First-principles data

## Ag4In5 (C2/m), gallium atom occupying an indium lattice site (10-fold site), 1 out of 15
HISS results
density of states N(E) averaged over approximately EF ± 0.4 eV: 0.249 states/eV per atom

## TiCoSi (P-62m)
SG4 results
volume: 12.6 A^3/atom

## Hf4Ni4BiSb3 (Fmm2)
rVV10 results
E_form: -0.38 eV/atom

## WMn2Si (P4/mmm), germanium atom occupying a silicon lattice site, 1 out of 8
DFT-HSE06 results
remark: doubtful: it includes the strain energy of another functional's geometry
energy of substitution: 1.04 eV

## ZnInGa(0 0 1) surface (C2/m), 17.9 Å thick film
HSE03+SOC results
remark: doubtful: it includes the strain energy of another functional's geometry
surface formation energy: 0.75 J/m2

## Sr2Rh3Sb4(0 0 1) surface (Fmmm), 19.9 Å thick film
DFT-HSE06 results
remark: doubtful: it includes the strain energy of another functional's geometry
surface formation energy: 0.17 J/m2

## Rh3Co4(11-20) surface (R3m), 6.5 Å thick film
DFT-PBEsol results
magnetic moment: 1.18 μB per atom

## In3Se4, lead atom occupying an indium lattice site (6-fold site) in a sheet, 1 out of 12
rev-vdW-DF2 results
work function: 5.27 eV

## KCrSeTe(11-20) surface (R3m), 3.9 Å thick film
DFT-r2SCAN results
surface formation energy: 0.33 J/m2

## La3RhAu, (110) film, about 12 Å thick (on the ordered crystal's own axes), with Y for the outermost La
DFT-PBEsol results
work function: 3.10 eV

## LaSc5Rh4(1 1 0) surface (P4/mmm), 9.1 Å thick film
rMS-RPBEl results
work function: 3.47 eV

## Cs2HfBr4ClI (I4mm)
PET-OMat-S+D3(BJ) (machine-learned potential) results
E_form: -1.97 eV/atom

## stannite-type Cu2HgSiTe4
DFT-HSE06 results
computed max. energy gap near EF: 0.914 eV
computed HOMO-LUMO gap: 0.914 eV

## CuAgAl2Te4 (I-4)
DFT-r2SCAN results
computed bandgap energy: 1.57 eV

## Ga2AlAsSb2 (Pm), silicon atom occupying a gallium lattice site (site 3 of 4), 1 out of 8
DFT-r2SCAN results
cell length a: 7.370 Å
unit-cell parameter b: 4.252 Å
unit cell dimension c: 10.33 Å
mean distance between the dopant and its 4 nearest neighbours: 2.548 Å
atomic volume change ΔΩ/Ω0: 0.382 %

## Pd3Ag2Al (C2/m), thallium atom occupying an aluminum lattice site, 1 out of 6
DFT-HSE06 results
density of states N(E) averaged over approximately EF ± 0.4 eV: 0.220 states/eV per atom

## BaSrInGaO5 (Cm)
rMS-RPBEl results
remark: doubtful: it includes the strain energy of another functional's geometry
excess enthalpy over a mechanical mixture of Ima2 Ba2InGaO5 and Ima2 Sr2InGaO5: 8.493 meV/atom

## CaMgCu (P21/c), tin atom occupying a magnesium lattice site, 1 out of 8
WC results
density of states N(E) averaged over approximately EF ± 0.4 eV: 0.544 states/eV per atom

## CaSn3S4 (Cmmm), arsenic atom occupying a sulfur lattice site (next to 2 Ca and 4 Sn), 1 out of 16
DFT-r2SCAN results
unit-cell parameter b: 11.55 Å
unit cell dimension c: 4.093 Å
mean distance between the dopant and its 6 nearest neighbours: 2.902 Å

## CsRbCd2Sb2 (P4mm)
mBEEF results
volume: 36.5 A^3/atom

## Ba2MgH6 (Fm-3m), (111) surface, 13.8 Å film
rev-vdW-DF2 results
computed smallest valence-to-conduction band gap at the same k-point: 2.728 eV

## CoPt3Ni3, slab model of the (010) surface, ≈7-Å-thick layer with the outermost Pt substituted by Au, indices in the ordered crystal's lattice basis
DFT-PBEsol results
density of states N(E) averaged over approximately EF ± 0.2 eV: 1.356 states/eV per atom
DOS spin polarization near EF: -62.71 %
largest single-site spin moment (m_max): 1.966 Bohr magnetons

## Mn2CoZn (F-43m)
DFT-PBEsol results
remark: doubtful
lowest zone-center optical phonon frequency (negative if imaginary): 202.1 1/cm

## SrIrNiZn, slab model of the (11-20) surface, thickness ~8 Å, Ru replacing the outermost Ir atoms
DFT-HSE06 results
computed bandgap energy: 0.00 eV

## NiCuAl3, (11-20) film, about 8 Å thick, with In for the outermost Al
DFT-HSE06 results
remark: doubtful
density of states N(E) averaged over approximately EF ± 0.2 eV: 0.416 states/eV per atom

## Sc4ZrRu5(1 0 1) surface (P4/mmm), 12.5 Å thick film
HSEsol results
computed bandgap energy: 0.00 eV

## BiIn2Sb3Te9 (Cm), sheet, 2 layers
r2SCAN+D3(BJ)-ATM results
E_vac − E_CBM: 4.81 eV

## GeS (Amm2), neutral hydrogen interstitial, in the germanium-rich limit, using a cell of 24 atoms
rVV10 results
formation energy: 0.54 eV

## Cs2BaThS4 (P2/m)
LAK results
E_form: -2.13 eV/atom

## Pt9Pd2Sb (P4/mmm), neutral palladium vacancy, cell size N_atoms = 24
DFT-PBEsol results
density of states N(E) averaged over approximately EF ± 0.4 eV: 1.106 states/eV per atom

## CaPtSi(0 0 1) surface (P213), 12.6 Å thick film
DFT-r2SCAN results
average distance from each atom to its closest neighbor: 2.557 Å
height difference between the highest and lowest nuclei in the film: 11.60 Å
shortest interatomic contact: 2.272 Å

## K2SrSnBr6 (R3), antimony atom occupying a tin lattice site, 1 out of 4
r2SCAN+rVV10 results
total spin magnetic moment of the cell: 1 Bohr magnetons
largest single-site spin moment (m_max): 0.458 Bohr magnetons